{"formula": "GeC", "sg": "P3m1", "case": "V_Ge^{0} (site 4 of 5), 30-atom supercell", "xc": "DFT (LDA)", "largest atomic spin magnetic moment [Bohr magnetons]": 0.002}
{"formula": "SnGeO4", "sg": "I4_1/a", "case": "In_Ge, doped with 25% indium", "xc": "DFT (PBE)", "largest atomic spin magnetic moment [Bohr magnetons]": 0.125}
{"formula": "WTi3O8", "sg": "Cmmm", "xc": "PBEsol+U", "largest atomic spin magnetic moment [Bohr magnetons]": 0.706}
{"formula": "CuFeTi2O6", "sg": "R3", "xc": "DFT (r2SCAN)", "largest atomic spin magnetic moment [Bohr magnetons]": 3.816}
{"formula": "Co3ZnF8", "sg": "P2/m", "xc": "DFT (r2SCAN)", "largest atomic spin magnetic moment [Bohr magnetons]": 2.646}
{"formula": "(0001)-oriented hexagonal Gd2O3 surface", "case": "6.0 Å thick film", "xc": "DFT (PBE)", "largest atomic spin magnetic moment [Bohr magnetons]": 6.770}
{"formula": "(110)-oriented Mn2GaAl surface", "sg": "Pmmm", "case": "10.9 Å thick film", "xc": "DFT (PBE)", "largest atomic spin magnetic moment [Bohr magnetons]": 2.939}
{"formula": "TiVO4", "sg": "P-421m", "case": "(100) surface, 6.8 Å film", "xc": "DFT (r2SCAN)", "largest atomic spin magnetic moment [Bohr magnetons]": 1.558}